Ca2NH [Fd-3m, No. 227], neutral nitrogen vacancy defect, relative to the pure elements, supercell of 32 atoms by GGA-PBEsol → E_f 3.16 eV
Ga2In2BAs5 [I-4m2, No. 119], (1 0 0) face, d_slab = 7.9 Å by HSE06 → computed energy gap 0.71 eV
CrCoP [Pnma], (001) surface, 13.1 Å film by r²SCAN (remark: doubtful) → electron work function 4.41 eV
TiBe [Pm-3m, No. 221], zirconium at the titanium position, on 1 of 32 sublattice sites by GGA-PBEsol → computed energy gap between occupied and unoccupied states 0.000 eV